{"formula": "cubic MoFe₄Au", "sg": "F4̄3m", "case": "-2% biaxial strain in the (001) plane", "xc": "PBEsol", "remark": "doubtful", "magnetic moment per atom [μB per atom]": 1.00}